DFT results

LAK on r²SCAN geometries run on amorphous In-Ga-Zn-O (In:Ga:Zn = 1:4:1), O atom (bonded to 3 Ga; 2.59 Å from the defect) at interstitial H (charge -1; as a hydroxyl; nearest metals Ga at 2.4 Å, In at 2.7 Å, Ga at 3.0 Å, Ga at 3.3 Å and Ga at 3.4 Å) (remark: such values missed their lab check; a learned potential made the glass; metals trap two of the electrons, and in HSE06 such forms are almost never as stable as charge +1; includes a lasting rearrangement of the glass) finished: ¹⁷O quadrupole coupling C_Q (eQV_zz/h) = 5.82 MHz
r²SCAN run on amorphous ternary oxide containing gallium and zinc in a mole ratio of 1 to 2, O atom (bonded to 1 Ga and 3 Zn at 1.87 to 2.11 Å), non-defective cell, melt-quench realization 6 (remark: such values missed their lab check; a learned potential made the glass) finished: ¹⁷O quadrupole coupling C_Q (eQV_zz/h) = 2.81 MHz, EFG asymmetry parameter η = 0.61
r²SCAN run on amorphous In-Ga-Zn-O (In:Ga:Zn = 2:3:1), O atom (bonded to 2 In and 1 Ga; 2.52 Å from the defect) at an O vacancy holding one H (charge +1; as H on metal; the missing O was bonded to 2 In and 2 Ga; nearest metals Ga at 1.9 Å, Ga at 2.2 Å, In at 2.4 Å, In at 2.4 Å and Zn at 3.5 Å) (remark: such values missed their lab check; a learned potential made the glass) finished: ¹⁷O quadrupole coupling C_Q (eQV_zz/h) = 5.31 MHz, EFG asymmetry parameter η = 0.31
LAK on r²SCAN geometries run on amorphous ternary oxide containing gallium and zinc in a mole ratio of 5 to 1, O atom (bonded to 3 Ga; 3.02 Å from the defect) (the lower in coupling of 2 such) at an O vacancy with one H 2.0 Å away (charge -1; as H on metal; the missing O was bonded to 3 Ga; the metals nearest to the vacant site are Ga at 1.2 Å, Ga at 1.5 Å, Ga at 2.9 Å, Ga at 3.3 Å and Ga at 3.5 Å) (remark: such values missed their lab check; a learned potential made the glass; metals trap two of the electrons; includes a lasting rearrangement of the glass) finished: ¹⁷O quadrupole coupling C_Q (eQV_zz/h) = 5.17 MHz
r²SCAN run on amorphous ternary oxide containing gallium and zinc in a mole ratio of 2 to 1, O atom (bonded to 3 Ga and 1 Zn; 3.70 Å from the defect) at an O vacancy (charge 0; the missing O was bonded to 2 Ga and 1 Zn; nearest metals Zn at 1.5 Å, Ga at 1.6 Å, Ga at 1.8 Å, Ga at 3.1 Å and Ga at 3.3 Å) (remark: such values missed their lab check; a learned potential made the glass) finished: ¹⁷O quadrupole coupling C_Q (eQV_zz/h) = 2.22 MHz, EFG asymmetry parameter η = 0.74
LAK on r²SCAN geometries run on amorphous In-Ga-Zn oxide (In:Ga:Zn = 10:1:1), O atom (bonded to 4 In; 3.47 Å from the defect) at interstitial H (charge +1; as a hydroxyl; nearest metals In at 2.7 Å, In at 2.7 Å, In at 2.7 Å, In at 3.2 Å and In at 3.2 Å) (remark: such values missed their lab check; a learned potential made the glass; the structure isn't a minimum in HSE06) finished: ¹⁷O quadrupole coupling C_Q (eQV_zz/h) = 1.90 MHz
r²SCAN run on amorphous Ga2O3, O atom (bonded to 3 Ga; 3.81 Å from the defect) at an O vacancy holding two H (charge +2; as one H on metal and a hydroxyl; the missing O was bonded to 3 Ga; nearest metals Ga at 1.8 Å, Ga at 1.9 Å, Ga at 2.3 Å, Ga at 3.0 Å and Ga at 3.7 Å) (remark: such values missed their lab check; a learned potential made the glass) finished: ¹⁷O quadrupole coupling C_Q (eQV_zz/h) = 6.41 MHz, EFG asymmetry parameter η = 0.52
HSE06 on r²SCAN geometries run on amorphous In-Ga-Zn oxide (In:Ga:Zn = 1:3:6), O atom (bonded to 3 Zn; 3.63 Å from the defect) at an O vacancy (charge +2; the missing O was bonded to 2 Ga and 1 Zn; nearest metals Ga at 1.6 Å, Ga at 2.0 Å, Zn at 2.4 Å, Ga at 3.3 Å and Zn at 3.3 Å) (remark: such values missed their lab check; a learned potential made the glass; includes a lasting rearrangement of the glass) finished: ¹⁷O quadrupole coupling C_Q (eQV_zz/h) = 3.75 MHz
HSE06 on r²SCAN geometries run on amorphous ternary oxide containing indium and zinc in a mole ratio of 1 to 5, O atom (bonded to 1 In and 4 Zn at 2.01 to 2.31 Å), non-defective cell, melt-quench realization 5 (remark: such values missed their lab check; a learned potential made the glass) finished: ¹⁷O quadrupole coupling C_Q (eQV_zz/h) = 2.44 MHz
r²SCAN run on amorphous ternary oxide containing gallium and zinc in a mole ratio of 1 to 1, O atom (bonded to 1 Ga and 3 Zn; 3.00 Å from the defect) at an O vacancy with one H 4.0 Å away (charge -1; as H on metal; the missing O was bonded to 2 Ga and 2 Zn; the metals nearest to the vacant site are Ga at 1.3 Å, Zn at 1.8 Å, Zn at 2.1 Å, Zn at 3.2 Å and Zn at 3.4 Å) (remark: such values missed their lab check; a learned potential made the glass; metals trap two of the electrons) finished: ¹⁷O quadrupole coupling C_Q (eQV_zz/h) = 3.73 MHz, EFG asymmetry parameter η = 0.62
r²SCAN run on amorphous ternary oxide containing indium and zinc in a mole ratio of 2 to 1, O atom (bonded to 2 In and 1 Zn; 3.35 Å from the defect) at interstitial H (charge +1; as a hydroxyl; nearest metals Zn at 2.4 Å, Zn at 2.5 Å, In at 2.6 Å, Zn at 2.6 Å and Zn at 3.0 Å) (remark: such values missed their lab check; a learned potential made the glass) finished: ¹⁷O quadrupole coupling C_Q (eQV_zz/h) = 4.59 MHz, EFG asymmetry parameter η = 0.16
r²SCAN run on amorphous In-Ga oxide (In:Ga = 1:5), O atom (bonded to 1 In and 3 Ga; 2.94 Å from the defect) at an O vacancy holding two H (charge +2; as one H on metal and a hydroxyl; the missing O was bonded to 3 Ga; nearest metals Ga at 1.9 Å, Ga at 2.2 Å, Ga at 2.3 Å, In at 3.5 Å and Ga at 3.7 Å) (remark: such values missed their lab check; a learned potential made the glass) finished: ¹⁷O quadrupole coupling C_Q (eQV_zz/h) = 2.65 MHz, EFG asymmetry parameter η = 0.83
HSE06 on r²SCAN geometries run on amorphous In-Ga-Zn-O (In:Ga:Zn = 3:1:1), O atom (bonded to 3 In and 1 Ga; 3.51 Å from the defect) at interstitial H (charge -1; as a hydroxyl; nearest metals Ga at 2.5 Å, In at 2.7 Å, Ga at 2.7 Å, In at 2.9 Å and Ga at 3.1 Å) (remark: such values missed their lab check; a learned potential made the glass; it may ionize in a larger cell; metals trap two of the electrons, and in HSE06 such forms are almost never as stable as charge +1; includes a lasting rearrangement of the glass) finished: ¹⁷O quadrupole coupling C_Q (eQV_zz/h) = 4.34 MHz
r²SCAN run on amorphous In-Ga-Zn-O (In:Ga:Zn = 2:1:2), O atom (bonded to 1 In and 3 Zn; 3.38 Å from the defect) at an O vacancy (charge +2; the missing O was bonded to 1 In, 1 Ga and 1 Zn; nearest metals Zn at 2.7 Å, Zn at 2.7 Å, Ga at 2.8 Å, In at 3.1 Å and Ga at 3.6 Å) (remark: such values missed their lab check; a learned potential made the glass; includes a lasting rearrangement of the glass) finished: ¹⁷O quadrupole coupling C_Q (eQV_zz/h) = -2.89 MHz, EFG asymmetry parameter η = 0.33
LAK on r²SCAN geometries run on amorphous InGaZnO4 (cooled at 3 K/ps), O atom (bonded to 1 In, 1 Ga and 1 Zn; 3.81 Å from the defect) at an O vacancy holding one H (charge -1; as H on metal; the missing O was bonded to 2 In and 1 Zn; nearest metals In at 1.8 Å, In at 1.9 Å, Zn at 2.2 Å, Ga at 3.3 Å and Zn at 3.5 Å) (remark: such values missed their lab check; a learned potential made the glass; it may ionize in a larger cell; metals trap two of the electrons, and in HSE06 such forms are almost never as stable as charge +1) finished: ¹⁷O quadrupole coupling C_Q (eQV_zz/h) = 5.01 MHz
LAK on r²SCAN geometries run on amorphous ternary oxide containing indium and gallium in a mole ratio of 1 to 2, O atom (bonded to 2 In and 2 Ga; 3.85 Å from the defect) at interstitial H (charge -1; as H on metal; nearest metals Ga at 1.7 Å, In at 1.9 Å, Ga at 3.1 Å, Ga at 3.2 Å and In at 3.2 Å) (remark: such values missed their lab check; a learned potential made the glass; usually not the lowest form at this charge; includes a lasting rearrangement of the glass) finished: ¹⁷O quadrupole coupling C_Q (eQV_zz/h) = -1.06 MHz
HSE06 on r²SCAN geometries run on amorphous In-Ga oxide (In:Ga = 2:1), O atom (bonded to 3 In and 1 Ga at 1.82 to 2.47 Å), defect-free, quenched sample 7 (remark: such values missed their lab check; a learned potential made the glass) finished: ¹⁷O quadrupole coupling C_Q (eQV_zz/h) = -3.49 MHz
LAK on r²SCAN geometries run on amorphous Ga-Zn oxide (Ga:Zn = 1:5), O atom (bonded to 4 Zn; 3.48 Å from the defect) at interstitial H (charge -1; as a hydroxyl; nearest metals Zn at 2.4 Å, Zn at 2.5 Å, Zn at 2.5 Å, Zn at 2.8 Å and Zn at 3.1 Å) (remark: such values missed their lab check; a learned potential made the glass; it may ionize in a larger cell; metals trap two of the electrons, and in HSE06 such forms are almost never as stable as charge +1) finished: ¹⁷O quadrupole coupling C_Q (eQV_zz/h) = -1.86 MHz
r²SCAN run on amorphous In-Ga-Zn-O (In:Ga:Zn = 4:1:1), O atom (bonded to 2 In, 1 Ga and 1 Zn at 1.84 to 2.19 Å), non-defective cell, melt-quench realization 5 (remark: such values missed their lab check; a learned potential made the glass; the sign means little, as η is near 1) finished: ¹⁷O quadrupole coupling C_Q (eQV_zz/h) = -2.46 MHz, EFG asymmetry parameter η = 0.95
r²SCAN run on In₂O₃ in the amorphous phase, O atom (bonded to 3 In; to 4 In without the defect; 1.72 Å from the defect) at an O vacancy holding two H (charge +2; as one H on metal and a hydroxyl; the missing O was bonded to 4 In; nearest metals In at 2.0 Å, In at 2.3 Å, In at 2.4 Å, In at 2.9 Å and In at 4.0 Å) (remark: such values missed their lab check; a learned potential made the glass) finished: ¹⁷O quadrupole coupling C_Q (eQV_zz/h) = 4.27 MHz, EFG asymmetry parameter η = 0.43
HSE06 on r²SCAN geometries run on amorphous In-Ga-Zn-O (In:Ga:Zn = 1:2:1), O atom (bonded to 2 Ga and 1 Zn; 2.93 Å from the defect) at an O vacancy (charge +2; the missing O was bonded to 2 Ga and 1 Zn; nearest metals Zn at 2.1 Å, Ga at 2.3 Å, Ga at 2.9 Å, Ga at 3.0 Å and Zn at 3.7 Å) (remark: such values missed their lab check; a learned potential made the glass) finished: ¹⁷O quadrupole coupling C_Q (eQV_zz/h) = 5.26 MHz
LAK on r²SCAN geometries run on amorphous In-Ga-Zn-O (In:Ga:Zn = 1:1:2), O atom (bonded to 1 In, 1 Ga and 2 Zn; 2.92 Å from the defect) at an O vacancy holding one H (charge -1; as H on metal; the missing O was bonded to 1 In, 1 Ga and 1 Zn; nearest metals Ga at 1.7 Å, In at 2.2 Å, Zn at 2.4 Å, Zn at 3.1 Å and Zn at 3.2 Å) (remark: such values missed their lab check; a learned potential made the glass; it may ionize in a larger cell; metals trap two of the electrons, and in HSE06 such forms are almost never as stable as charge +1; the sign means little, as η is near 1) finished: ¹⁷O quadrupole coupling C_Q (eQV_zz/h) = -3.15 MHz
HSE06 on r²SCAN geometries run on amorphous In-Zn oxide (In:Zn = 5:1), O atom (bonded to 3 In; 3.46 Å from the defect) at an O vacancy holding one H (charge -1; as H on metal; the missing O was bonded to 3 In; nearest metals In at 1.7 Å, In at 1.9 Å, In at 2.3 Å, Zn at 3.0 Å and In at 3.8 Å) (remark: such values missed their lab check; a learned potential made the glass; it may ionize in a larger cell; metals trap two of the electrons, and in HSE06 such forms are almost never as stable as charge +1) finished: ¹⁷O quadrupole coupling C_Q (eQV_zz/h) = 5.54 MHz
r²SCAN run on amorphous In-Ga-Zn oxide (In:Ga:Zn = 3:2:1), O atom (bonded to 2 In and 2 Ga at 2.10 to 2.32 Å), defect-free, quenched sample 5 (remark: such values missed their lab check; a learned potential made the glass) finished: ¹⁷O quadrupole coupling C_Q (eQV_zz/h) = 2.37 MHz, EFG asymmetry parameter η = 0.11